Simulation summary

CuGeAsS [R3m]
functional: HSE06, of the electrons alone, at long wavelengths
n_max − n_min: 0.117
optical refractive index: 3.331

LiTiAl2 [I4/mmm]
functional: r2SCAN
calculated electronic band gap: 0.00 eV

monoclinic zirconium dioxide
functional: r²SCAN with independent particles and G0W0's gap, at 230 nm
Δn at 230 nm (for hν < direct Eg): 0.178
real part of the refractive index at 230 nm (provided the direct gap exceeds the photon energy): 2.46

PbLuMn2Te8 [P4mm]
functional: PBEsol
D_calc: 7.01 g/cm³
energy relative to competing phases: 114 meV atom⁻¹
total DOS at the Fermi energy: 0.46 per eV per atom

NbMoO5 [Cm], temperature: 300
functional: Boltzmann equation in r²SCAN+U
average frequency-normalised phonon broadening at 300 K at the r2SCAN+U level: 1.4 %
proportion of κ_lat due to intermode phonon tunnelling at 300 K (Boltzmann transport, r²SCAN+U): 1.99 %

Mg3WO6 [P21/c]
functional: r²SCAN+U
D_calc: 5.91 g/cm³
energy relative to competing phases: 122 meV atom⁻¹

Ta2W3Sn2 [I4/mmm]
functional: r2SCAN
D_calc: 14.01 g/cm³
cohesive energy (E_coh): 6.47 eV atom⁻¹
total DOS at the Fermi energy: 0.81 per eV per atom

MoB2O6 [C2]
functional: HSE06
ε(0): 3.2

BSb3N [P321], wavelength: 633, thickness: 10
functional: r²SCAN, from the optical spectrum
Drude plasma energy ħω_p: 1.61 eV

CuPtGe2O7 [C2/m]
functional: r²SCAN+U
D_calc: 7.78 g/cm³

(100) K3WN3 surface [Cmcm]
functional: r2SCAN
ionization potential: 1.65 eV

Li4ZrTi3Pd4In4 [P-43m], temperature: 300, mass of: Zr, mass: 47.9
functional: Boltzmann equation in PET-MAD, on a structure that the potential relaxed and DFT didn't, with Zr's mass set to 47.9
Γ_4ph/Γ_total of heat-carrying modes (300 K, MLIP-based BTE, modified mass for one element): 6.5 %
phonon mean free path at 50% cumulative lattice thermal conductivity at 300 K (BTE, machine-learning potential, one element's mass changed): 30.6 nm
κL along a at 300 K (MLIP + BTE, one element's mass changed): 3.43 W/(m·K)
κL along b at 300 K (BTE, MLIP, one element's mass modified): 3.43 W/(m·K)
phonon thermal conductivity in the c direction at 300 K from the Boltzmann transport equation using a machine-learned interatomic potential, with one element's mass altered: 3.43 W/(m·K)